Computed values

* bixbyite Y2O3, complex formed by a substitutional Al impurity at the Y site and a substitutional Ge impurity at the Y site, charge 0, spin 1/2, on the Y site with 6 O at a mean 2.28 Å and the Y site with 6 O at a mean 2.28 Å, about C1 symmetry, nucleus: O with 3 Y at 2.17 to 2.25 Å, 2.58 Å from the atom with the most spin: r²SCAN on HSE06 geometries (remark: this charge is never the stable one; in a test radical the isotropic part was over 25% off the all-electron value) ¹⁷O hyperfine coupling (A_xx + A_yy + A_zz)/3 -45.3 MHz, A_dip(¹⁷O) (A∥ = A_iso + 2A_dip) -10.3 MHz
* monoclinic HfO2, complex formed by a substitutional N impurity at the O site and a substitutional Ti impurity at the Hf site, charge +2, spin 1/2, on the O site with 3 Hf at a mean 2.08 Å, about C1 symmetry, nucleus: O with 1 N at 1.37 Å, 2 Hf at 2.23 to 2.26 Å and 1 Ti at 2.26 Å, 1.37 Å from the atom with the most spin: r²SCAN on HSE06 geometries (remark: in a test radical the isotropic part was over 25% off the all-electron value) ¹⁷O hyperfine coupling (A_xx + A_yy + A_zz)/3 -22.0 MHz, A_dip(¹⁷O) (A∥ = A_iso + 2A_dip) -19.5 MHz
* zircon-type HfSiO4, complex formed by a substitutional Y impurity at the Hf site and the H interstitial, charge +1, spin 1/2, about C1 symmetry, nucleus: O with 1 Si at 1.68 Å, 1 Hf at 2.18 Å and 1 Y at 2.63 Å, with the most spin: r²SCAN on HSE06 geometries (remark: in a test radical the isotropic part was over 25% off the all-electron value) ¹⁷O hyperfine coupling (A_xx + A_yy + A_zz)/3 -66.3 MHz, A_dip(¹⁷O) (A∥ = A_iso + 2A_dip) -70.9 MHz
* argutite (GeO2), substitutional Zn impurity at the Ge site, charge +1, spin 3/2, about C2h symmetry, nucleus: O with 3 Ge at 1.87 to 1.92 Å, 2.54 Å from the atom with the most spin, mean of 4 alike: HSE06 ¹⁷O hyperfine coupling (A_xx + A_yy + A_zz)/3 -1.12 MHz, A_dip(¹⁷O) (A∥ = A_iso + 2A_dip) -2.16 MHz, oxygen-17 quadrupole coupling constant (QCC) 7.45 MHz, EFG asymmetry parameter η 0.05, local spin population from Voronoi analysis 0.032 electrons, l = 0 projected spin population in the atom's PAW sphere 0.001 electrons
* monoclinic ZrO2 [P21/c], Al on Zr's site next to interstitial H, charge +1, spin 1/2, about C1 symmetry, nucleus: O with 3 Zr at 2.14 to 2.23 Å, with the most spin: PBEsol on HSE06 geometries (remark: a lower, rearranged state exists) ¹⁷O hyperfine coupling (A_xx + A_yy + A_zz)/3 -26.0 MHz, A_dip(¹⁷O) (A∥ = A_iso + 2A_dip) -83.8 MHz, oxygen-17 quadrupole coupling constant (QCC) -7.89 MHz, local spin population from Voronoi analysis 0.551 electrons
* MgO, complex formed by a substitutional Na impurity at the Mg site and a substitutional Na impurity at the Mg site, charge -1, spin 1/2, about C2v symmetry, nucleus: O with 6 Mg at 2.11 to 2.19 Å, 2.64 Å from the atom with the most spin: PBEsol on HSE06 geometries (remark: HSE06, which gave the structure, may spread the hole too far) ¹⁷O hyperfine coupling (A_xx + A_yy + A_zz)/3 -10.6 MHz, A_dip(¹⁷O) (A∥ = A_iso + 2A_dip) -24.0 MHz, oxygen-17 quadrupole coupling constant (QCC) -2.50 MHz, local spin population from Voronoi analysis 0.155 electrons
* HfZrO4 [Pc], complex formed by a substitutional W impurity at the Hf site and the H interstitial, polar orthorhombic phase, Hf and Zr in alternate (001) planes, charge 0, spin 1/2, about C1 symmetry, nucleus: O with 1 W at 2.05 Å, 1 H at 2.06 Å, 1 Hf at 2.09 Å and 1 Zr at 2.21 Å, 2.05 Å from the atom with the most spin: PBEsol on HSE06 geometries ¹⁷O hyperfine coupling (A_xx + A_yy + A_zz)/3 3.59 MHz, A_dip(¹⁷O) (A∥ = A_iso + 2A_dip) -6.16 MHz, oxygen-17 quadrupole coupling constant (QCC) -2.99 MHz, local spin population from Voronoi analysis 0.049 electrons
* α-Al2O3 [R-3c], Mn on Al's site, charge -1, spin 5/2, about C3 symmetry, nucleus: O with 3 Al at 1.81 to 1.93 Å and 1 Mn at 2.21 Å, 2.21 Å from the atom with the most spin, mean of 3 alike: DD-PBE0 on HSE06 geometries ¹⁷O hyperfine coupling (A_xx + A_yy + A_zz)/3 -8.36 MHz, A_dip(¹⁷O) (A∥ = A_iso + 2A_dip) -1.62 MHz, oxygen-17 quadrupole coupling constant (QCC) 2.72 MHz, local spin population from Voronoi analysis 0.048 electrons